Calculated properties

- Mo [Im-3m], O-S pair (interstitial O and S on Mo's site), 108-site supercell, 2.39 Å apart, sharing no host neighbours, O beside 5 Mo: r2SCAN meta-GGA (remark: not checked against measurements; the interaction reaches far, so further shells and periodic images may matter) E_bind (> 0 attractive, < 0 repulsive) 1.810 eV
- ruthenium [P63/mmc, no. 194], B_i-H_i defect pair, 96-site supercell, pair separation 3.49 Å, 1 common host neighbor, B coordinated by 6 Ru and H by 6 Ru: r2SCAN meta-GGA (remark: not checked against measurements) E_bind (> 0 attractive, < 0 repulsive) -0.035 eV
- copper [Fm-3m, no. 225], Ni_Cu–P_Cu defect pair, separated by 2.29 Å, their lattice sites by 2.53 Å, 4 host atoms adjacent to both, 108-site supercell: r2SCAN meta-GGA (remark: this method missed its lab check on indium's pairs in Cu and Ag) E_bind (> 0 attractive, < 0 repulsive) 0.152 eV